Si₃₂P₄O₇₄ model of phosphosilicate glass with one phosphorus atom per eight silicon atoms, reaction P-O + H2O → P-OH + H-O of one molecule with one P-O bond, final state, one representative site with initial d(P–O) = 1.59 Å and ∠P–O–P = 133°, attacked P neighbors 4 O, leaving O neighbors 2 P | r2SCAN+rVV10 (remark: the glass is a bond-switching model) | Bader charge on the attacked P atom 3.77 e | AIM charge on the departing oxygen atom -1.43 e | QTAIM charge of the molecule's O atom -1.42 e | AIM charge on the hydrogen atom being transferred 0.68 e
B/P co-doped amorphous silica (3 B and 2 P per 14 Si, Si₂₈B₆P₄O₇₅ supercell), reaction P-O + NH3 → P-NH2 + H-O of one molecule with one P-O bond, reactant complex at one typical site, bond length 1.57 Å, attacked P bound to 4 O, leaving O bound to 1 P and 1 Si with a bond angle of 138° | r2SCAN+rVV10 (remark: the glass is a bond-switching model; other bonds change too) | Bader charge on the attacked P atom 3.78 e | AIM charge on the departing oxygen atom -1.60 e | QTAIM charge of the molecule's N atom -1.41 e | AIM charge on the hydrogen atom being transferred 0.51 e